* rhombohedral Y8Ge3Te4Se in #166: r2SCAN+rVV10 G 45.4 GPa, Young's modulus E 112 GPa, Poisson ratio 0.23, ρ_calc 5.82 g/cm³, bulk modulus 69.1 GPa, universal anisotropy index A^U 0.76